Calculated properties

Formula, Space group, System, Functional, Remark, Result
Nb2Mn3Al, P63/mmc, -, DFT-r2SCAN, -, C13 70.26 GPa; C33 289.8 GPa; C44 49.61 GPa; maximum local spin moment 2.278 μB; νH 0.230; longitudinal sound speed in the polycrystalline material 5.356 km/s
Sn5CdSe6, C2/m, -, PET-MAD-S 1.6 (machine-learned potential), -, cell volume per atom 26.7 A^3/atom
Ag4 Sc5 Si1, P4/mmm, -, r2SCAN+SOC, -, density of electronic states g(E) within roughly 0.4 eV on either side of the Fermi level 0.870 states/eV per atom
Sr2RuPt3Ge4, P-4m2, -, rev-vdW-DF2, -, density of electronic states g(E) within roughly 0.4 eV on either side of the Fermi level 0.434 states/eV per atom
Au5Sn, R32, "Sb substituting for Au (next to 9 Au and 3 Sn), 1 in 20", DFT-PBEsol, -, cell parameter a 5.243 Å; cell parameter along the c axis 13.92 Å; ⟨d⟩ from the doped site to its 12 NNs 3.045 Å; volume change per atom 3.021 %
Fe1 P1 Te1, P21/c, "neutral Te-on-Fe antisite (TeFe), 36-atom cell", SOGGA11-X, doubtful, calculated largest eigenvalue gap in the neighborhood of the Fermi level 1.253 eV; calculated E_LUMO − E_HOMO 1.253 eV
CaCo2SiP, I4mm, "Ru substituting for Co, 1 in 10", HISS, -, density of electronic states g(E) within roughly 0.4 eV on either side of the Fermi level 0.206 states/eV per atom
Mo6 Se8 Sn1, R-3, "As incorporated on the Sn sublattice (AsSn), 1 in 4", DFT-PBEsol, -, density of electronic states g(E) within roughly 0.4 eV on either side of the Fermi level 0.475 states/eV per atom